First-principles data

When an O atom (bonded to 2 Ga and 1 Zn; 3.26 Å from the defect) at an O vacancy holding one H (charge +1; as H on metal; the missing O was bonded to 1 In, 1 Ga and 1 Zn; nearest metals Ga at 1.7 Å, Zn at 2.0 Å, In at 2.3 Å, Ga at 2.8 Å and Ga at 3.3 Å) in reduced-density amorphous InGaZnO<sub>4</sub> (ρ = 5.53 g cm⁻³) is calculated with LAK on r2SCAN geometries (remark: such values missed their lab check; a learned potential made the glass; includes a lasting rearrangement of the glass; the sign means little, as η is near 1), the ¹⁷O quadrupolar coupling constant C_Q is -4.18 MHz.